First-principles data

tetragonal Ta4CrC4 (space group I4/m) | DFT (PBEsol) | cell volume per atom: 11.4 Å³/atom
orthorhombic HfNb3C4 (space group Cmmm), Ta substitutional on Nb (site 1 of 2), 1/12 substitution | MACE-MPA-0 (machine-learned potential) | ΔE_sub: -0.28 eV